First-principles data

Calculations on a dilute Y solute in hexagonal Mn3Ge (space group P63/mmc) with r²SCAN (remark: it replaces Mn) yield a heat of solution at saturation of 2.84 eV and a change of volume of 29.7 Å³ per solute atom.
With DD-RSH-CAM, we obtain for F replacing O in Sn(SeO<sub>3</sub>)<sub>2</sub> (space group P2<sub>1</sub>/c) (at (0.28, 0.16, 0.2) on a 4e lattice site) a transition level above valence band (+1/0) of 3.40 eV, a transition level below conduction band (+1/0) of 3.35 eV, a transition level above valence band (0/-1) of 4.95 eV and a transition level below conduction band (0/-1) of 1.79 eV.
With r²SCAN with HSE06 band edges, we obtain for In on Cd's site in CdZn4Se5 (space group I-4m2) (in the growth that favours it most) a formation energy with Fermi level at valence band top (charge +1) of -1.17 eV, a formation energy with Fermi level at valence band top (charge 0) of 0.92 eV and a formation energy with Fermi level at valence band top (charge -1) of 3.51 eV.
Calculations on the (100) surface of CuAu-ordered GaAlAs2 (space group P-4m2) (ending in GaAs over AlAs and, on the other side, ending in AlAs over GaAs) with r²SCAN yield a mean surface energy of 0.78 J/m², an empty surface states below conduction bottom of 0.22 eV and a mean tensile surface stress averaged over directions of 0.6 N/m.
Calculations on F on O's site in Li2Ti6O13 (space group C2/m) (site 4i at 0.16 0 0.9) with r²SCAN with HSE06 band edges (remark: further charges may be stable) yield a unpaired electrons (charge +1) of 0.00 and a unpaired electrons (charge 0) of 1.
Calculations on Y<sub>4</sub>Pd<sub>3</sub>Ge (001) (space group Pmm2) (outermost layer Y, subsurface Pd, Pd, Y and Y) with r²SCAN yield a work function of 3.01 eV.
Calculations on Sr on Cu's site in SrCu2GeSe4 (space group Ama2) with r²SCAN with HSE06 band edges (remark: further charges may be stable) yield a transition level above valence band (+1/-1) of 1.60 eV and a transition level below conduction band (+1/-1) of 0.10 eV.
Calculations on interstitial O in Y<sub>4</sub>Ga<sub>2</sub>O<sub>9</sub> (space group P2<sub>1</sub>/c) with r²SCAN with HSE06 band edges yield a transition level above valence band (+1/0) of 0.89 eV, a transition level below conduction band (+1/0) of 4.45 eV, a transition level above valence band (0/-2) of 2.43 eV and a transition level below conduction band (0/-2) of 2.91 eV.
Calculations on a statistically disordered mixed crystal of MgSi<sub>0.5</sub>Ge<sub>0.5</sub>N<sub>2</sub> (space group Pna2<sub>1</sub>) with r²SCAN yield a mixing energy of 7.1 meV/atom, an interaction parameter of 0.114 eV per shared site, a density of 3.82 g/cm³ and a volume above Vegard's law of 0.0 %.
With r²SCAN, we obtain for a neutral vacant P site in Be<sub>2</sub>PN<sub>3</sub> (space group Cmc2<sub>1</sub>) (μ_P at the P-rich limit) a unrelaxed formation energy of 13.20 eV and a change of net moment of 1 μB.
Calculations on Ga replacing Ge in Ge(SeO<sub>3</sub>)<sub>2</sub> (space group Pa-3) with r²SCAN with HSE06 band edges yield an emission width at 300 K (electron capture at charge 0) of 0.65 eV.
With HSE, we obtain for Sr replacing Hf adjacent to Sr replacing Hf in HfO<sub>2</sub> (space group Pca2<sub>1</sub>) (remark: the host may rearrange around Sr_Hf–Sr_Hf(+2); the host may rearrange around Sr_Hf(+1)) a binding energy (positive if they attract) (Sr_Hf(+1) + Sr_Hf(+1) → Sr_Hf–Sr_Hf(+2)) of 0.12 eV.